Computed values

[DFT-PBEsol] chalcopyrite-type ZnSnSb2, Be incorporated on the Zn sublattice, 1 out of 8: substitution energy = 0.30 eV
[PET-OMat-S (machine-learned potential)] orthorhombic Ta2RuCo5 intermetallic [Cmmm], Ag incorporated on the Ru sublattice, 1 out of 4: substitution energy = 1.17 eV
[DFT-r2SCAN] CsCo2Se2 [I4/mmm], I substituting for Se, 1 in 10 (remark: doubtful): substitution energy = 0.57 eV
[DFT-PBEsol] Ba7In3O2 [P2/m], La substituting for Ba (site 3 of 4), 1 in 14: substitution energy = -0.25 eV
[DFT-r2SCAN] cubic In3GaBi4 intermetallic [P-43m], Al incorporated on the Ga sublattice, 1 out of 4: substitution energy = -0.04 eV
[GAM] Zr4AuAs [P4/mcc], Sc substituting for Zr, 1 in 16 (remark: doubtful: it includes the strain energy of another functional's geometry): substitution energy = 0.17 eV
[DFT-r2SCAN] ramsdellite TiO2 [Pnma], Ge substituting for O (site 2 of 2), 1 in 16: substitution energy = 7.17 eV
[DFT-PBEsol] trigonal Pt2Cu intermetallic [P3m1], Ag incorporated on the Cu sublattice (next to 3 Cu and 9 Pt), 1 out of 12: substitution energy = 0.33 eV
[DFT-r2SCAN] rutile VO2 [P42/mnm], Se substituting for O, 1 in 16 (remark: doubtful: the cell may not be fully relaxed): substitution energy = 4.60 eV
[DFT (LDA)] rhombohedral CaAl2B2O7 [R32], In incorporated on the Al sublattice, 1 out of 8 (remark: doubtful: it includes the strain energy of another functional's geometry): substitution energy = 4.88 eV
[r2SCAN+D3(BJ)-ATM] orthorhombic zirconium tantalum nitride (ZrTaN3) [Pnma], Hf incorporated on the Ta sublattice, 1 out of 8 (remark: doubtful: it includes the strain energy of another functional's geometry): substitution energy = 0.00 eV
[TM] monoclinic CdIn4Sb4S [Cm], Te incorporated on the Sb sublattice (site 4 of 4), 1 out of 12 (remark: doubtful: it includes the strain energy of another functional's geometry): substitution energy = -0.09 eV
[DFT-PBEsol] La2Sn2O7 pyrochlore, Hf incorporated on the Sn sublattice, 1 out of 8: substitution energy = -5.26 eV
[rVV10] monoclinic tantalum selenide (TaSe3) [P2_1/m], Pt incorporated on the Ta sublattice (site 2 of 2), 1 out of 8: substitution energy = 2.77 eV
[DFT-PBEsol] tetragonal neptunium palladium silicide (NpPd2Si2) [I4/mmm], Ge incorporated on the Si sublattice, 1 out of 10 (remark: not the ground state): substitution energy = 0.44 eV
[DFT (LDA)] trigonal Hf2TiS2Se4 [P-3m1], vanadium incorporated on the Hf sublattice, 1 out of 8 (remark: doubtful: it includes the strain energy of another functional's geometry): substitution energy = 2.18 eV
[PET-MAD-S 1.6 (machine-learned potential)] rhombohedral In2Al6As3Sb5 [R3m], Si incorporated on the Sb sublattice (site 5 of 5), 1 out of 15: substitution energy = 1.05 eV
[r2SCAN+D3(BJ)-ATM] trigonal niobium tungsten molybdenum sulfide (NbWMoS6) [P3m1], vanadium incorporated on the Nb sublattice, 1 out of 4 (remark: doubtful: it includes the strain energy of another functional's geometry): substitution energy = 0.24 eV
[DFT-r2SCAN] tetragonal NbRhPtCu intermetallic [I-4m2], Pd incorporated on the Rh sublattice, 1 out of 8: substitution energy = 0.23 eV
[MACE-MPA-0 (machine-learned potential)] hexagonal niobium molybdenum vanadium sulfide (Nb2MoVS8) [P-6m2], Br incorporated on the S sublattice (site 2 of 4), 1 out of 24 (remark: doubtful: it includes the strain energy of another functional's geometry): substitution energy = 0.99 eV
[r2SCAN+rVV10] ferroelectric LiNbO3 [R3c], Pt incorporated on the Li sublattice, 1 out of 14: substitution energy = 7.26 eV
[PET-MAD-S 1.6+D3(BJ) (machine-learned potential)] trigonal mercury zinc selenide (Hg2ZnSe3) [P3m1], I incorporated on the Se sublattice (next to 4 Hg), 1 out of 12: substitution energy = -0.20 eV
[optB88-vdW] tetragonal calcium iridium silicide (Ca3Ir4Si4) [I-42m], Cu incorporated on the Ir sublattice, 1 out of 12 (remark: doubtful: it includes the strain energy of another functional's geometry): substitution energy = 1.32 eV
[r2SCAN+SOC] trigonal titanium molybdenum silicide (TiMoSi) [P31m], Nb incorporated on the Ti sublattice, 1 out of 9: substitution energy = 0.09 eV
[DFT-PBEsol] monoclinic Hf3NbAl8 intermetallic [Cm], Si incorporated on the Al sublattice (site 2 of 4), 1 out of 24: substitution energy = 0.22 eV
[GAM] tetragonal ScOF [P4_12_12], S incorporated on the O sublattice, 1 out of 16 (remark: doubtful: it includes the strain energy of another functional's geometry): substitution energy = 3.87 eV
[DFT-HSE06] V3Ni [Pm-3n], Mo substituting for V, 1 in 24: substitution energy = 0.42 eV
[vdW-DF3-opt1] triclinic InAl3B2As6 [P1], Pb incorporated on the Al sublattice (site 2 of 3), 1 out of 6 (remark: doubtful: it includes the strain energy of another functional's geometry): substitution energy = 2.19 eV
[r2SCAN+rVV10] 1T-TiSe2 [P-3m1], Mn incorporated on the Ti sublattice, 1 out of 9: substitution energy = 2.03 eV
[TM] L12 MnPt3 [Pm-3m], Li incorporated on the Mn sublattice, 1 out of 8 (remark: doubtful: it includes the strain energy of another functional's geometry): substitution energy = 0.16 eV
[rVV10] 2H-NbS2 [P6_3/mmc], I incorporated on the S sublattice, 1 out of 16: substitution energy = 0.08 eV
[r2SCAN+SOC] trigonal Mg2ScPd2 intermetallic [P-3m1], Cu incorporated on the Mg sublattice, 1 out of 12 (remark: doubtful: it includes the strain energy of another functional's geometry): substitution energy = 0.86 eV